DFT results

HfO$_2$ in the polar orthorhombic Pca2_1 phase (coherent with the (101) plane of the polar phase at -3% biaxial strain, in its own most stable orientation) was studied in r2SCAN+rVV10, where its ECN(Hf) equals 6.8, its average bond length of Hf equals 2.109 Å, its ECN(O) equals 3.4 and its average bond length of O equals 2.108 Å.

Within r2SCAN+rVV10, P21/c-Hf$_{0.5}$Zr$_{0.5}$O$_2$ (on a (001) polar-phase template at +3% epitaxial strain, in its own energetically favored orientation, one Hf$_{16}$Zr$_{16}$O$_{64}$ quasirandom configuration) is found to have an ECN(Hf) of 6.7, an average bond length of Hf of 2.132 Å, an ECN(Zr) of 6.6, an average bond length of Zr of 2.144 Å, an ECN(O) of 3.4 and an average bond length of O of 2.141 Å.